Within PBE0-D3(BJ)/SMD//B3LYP-D4, Si-N bond breaking by OH⁻(aq) in SiCN modeled as a SiF3-NHCH3 cluster (1 M etchant, 3 more waters treated explicitly, associative channel, distinct from the lowest-lying path found) (remark: this method missed its lab check; ωB97M-V's Si-N barriers are far below those from measured etch rates) is found to have a Gibbs free energy barrier at 25 °C (largest rise from the reactants or any preceding minimum) of 41.3 kJ mol⁻¹.
Within HSE06 on r²SCAN+rVV10 geometries, (Be, Ti)-codoped w-GaN with Be on 16.7% and Ti on 16.7% of cation sites (zero stress, one Ga32Be8Ti8N48 SQS supercell, coherent switching path through the planar layered-hexagonal structure) is found to have a calculated bandgap energy (at the transition state) of 1.87 eV.
Within r²SCAN+rVV10 in VASP, adsorbed WCl5 on Si(110):H with every surface Si site bearing one H (molecular adsorbate, areal density 0.80 nm⁻²) (remark: not checked against measurements) is found to have an E_ads (negative for stable adsorption) of -0.45 eV.
Within hybrid DFT (HSE06), an N vacancy with added OH near the interface of Al2O3 on GaN(0001) (1.5 Å inside GaN from interface 1, Al2O3/GaN on the (0001) Ga face) (remark: one site in one model; the defect moves or rebonds away from this site; includes a wider rearrangement of the stack; a lower state of another sort isn't counted; the passivant doesn't stay bonded at the defect; not checked against measurements) is found to have an OH binding energy (positive = bound), free-radical reference, Fermi level at the top of the GaN valence band of 2.00 eV.
Ti(CH3)Cl3 on Si-terminated C54 TiSi2(111) with 10.3 preadsorbed Cl atoms per nm² (supercell area of 1.36 nm²) was studied in r²SCAN+rVV10//rev-vdW-DF2 (remark: the same calculation in rev-vdW-DF2 missed its lab check on clean surfaces; the surface itself rearranges; the layer rearranges into a lower form than its reference; it may split as it lands; the layer has a lower arrangement that the search missed; may include a further rebuilding of the surface), where its adsorption energy (negative values indicate binding) equals -0.44 eV.
Within DFT (r2SCAN), a Zn atom (bonded to 4 O; 2.75 Å from the defect) (the lower in coupling of 2 such) at interstitial H (charge +1; as a hydroxyl; nearest metals In at 2.5 Å, Zn at 2.6 Å, In at 2.6 Å, Zn at 2.7 Å and Zn at 2.8 Å) in In-Ga-Zn oxide (amorphous, 2:1:3 metal atomic ratio) (remark: such values missed their lab check; a learned potential made the glass) is found to have a ⁶⁷Zn quadrupolar coupling constant C_Q of -21.1 MHz and an asymmetry η_Q of the quadrupole coupling tensor of 0.56.
Within r²SCAN molecular dynamics, the recoil ejection of SiH from the surface of Si0.5Ge0.5(100)-(2×1), with one H on each dimer atom, then modified (added O: 3.3 per nm²) (kick along the outward normal to the group SiH as a whole, which has 1 Si-Ge and 2 Si-O bonds to the surface and whose Si lies 1.36 Å below the highest atom, 1.22 nm² cell at 0 K, one trajectory after a recoil of 15.58 eV) is found to have a sphere-integrated magnetic moment on the SiH fragment after 66.25 fs of 0.17 Bohr magnetons and a sphere-integrated magnetic moment on the SiH fragment after 86.55 fs of 0.23 Bohr magnetons.
Within r²SCAN+rVV10, the etch reaction ZrF4(s) + 2 CF3COOH(g) → ZrF2(CF3COO)2(g) + 2 HF(g) of ZrF4 bulk (space group C2/c) is found to have a ΔE_overall per atom removed of 3.03 eV.